First-principles data

| Crystal | Space group | System | Functional | Remark | Result |
|---|---|---|---|---|---|
| Cu2AsBr | R3m | - | MACE-MPA-0 (machine-learned potential) | doubtful: it relaxed to a cell whose proportions differ from the given one's by over 8%; without LO-TO splitting | highest zone-center phonon frequency 208 cm-1 |
| FeB-type TiSi | Pnma | +3% uniaxial strain along [010], other dimensions held | PBE | - | energy relative to the unstrained cell 10.63 meV/atom; uniaxial stress, positive in tension 7.396 GPa |
| Ag2YTe2F | Cmmm | on the lattice of Na2YTe2F | PBEsol | - | mean distance to the nearest neighbour 2.706 Å; mean distance from the Ag site to its 8 nearest neighbours 3.224 Å |
| Ag6InSn | P4/mmm | - | revPBE | - | formation energy 0.00 eV/atom |